First-principles data

MgZnO$_{2}$ in P$\bar{4}$m2, Mg-site Cu (Cu$_{\mathrm{Mg}}$), 1 of 8 replaced by optB88-vdW (remark: doubtful: it includes the strain energy of another functional's geometry) => substitution energy E$_{sub}$ 5.30 eV